Simulation summary

Compound & Space group & Case & Method & Remark & Result \\
\hline
YTeBr & Pmmn & +2% biaxial strain parallel to (001) & HSE06+D3 & without LO-TO splitting & top zone-centre optical mode 193 cm⁻¹ \\
Hf$_2$CB & I4$_1$/amd & - & PBEsol & - & bulk modulus K 211 GPa \\